Formula & Symmetry & System & Theory & Remark & Result \\
\hline
trigonal ordered In$_{0.5}$Ga$_{0.5}$P & P3m1 & - & r2SCAN+D3(BJ) & - & average volume per atom 23 Å^3/atom \\
trigonal MoSTe & P$\bar{3}$m1 & neutral antisite molybdenum on the tellurium sublattice (Mo$_{\mathrm{Te}}$), +3% biaxial strain in the (0001) plane of the ordered structure, 24-atom supercell & rev-vdW-DF2 & - & largest on-site spin moment 1.307 μB \\
Zn5S2Te3 & R3m & - & PBEsol & - & calculated energy band gap 0.3 eV \\
costibite cobalt antimony sulfide & Pmn2$_{1}$ & (010) surface plane, 9.7 Å thick layer & PBEsol & - & E$_{vac}$ − E$_{F}$ 4.4 eV \\
ordered AlSe$_{0.5}$S$_{0.5}$ & - & cadmium replacing aluminum (Cd$_{\mathrm{Al}}$) (next to 1 Al and 3 S) in a sheet, x_Cd = 12.5% & PBE & doubtful: the moment doesn't fit the electron count, so bands are partly filled on this k-mesh & calculated largest spacing between adjacent energy levels near the Fermi level 1.512 eV; calculated HOMO-LUMO gap 0.000 eV \\
monoclinic MnFe$_{5}$ & P2/m & - & LDA & - & density of states N(E) averaged over approximately E$_{F}$ ± 0.2 eV 1.191 states/eV per atom; degree of spin polarisation around E$_{F}$ 37.61 %; largest on-site spin moment 2.061 μB \\
4H-silicon carbide & P6$_{3}$mc & (10$\bar{1}$0) surface plane, H-terminated 8.0 Å slab & rev-vdW-DF2 & - & electron affinity (EA) 2.5 eV \\
orthorhombic Fe$_{2}$PtPd & Cmmm & gold replacing palladium (Au$_{\mathrm{Pd}}$), x_Au = 12.5% & PBEsol & - & unit cell dimension a 5.366 Å; b-axis length 7.424 Å; c 2.682 Å; average bond length at the dopant site (12 nearest neighbors) 2.686 Å; relative change in volume per atom 0.592 % \\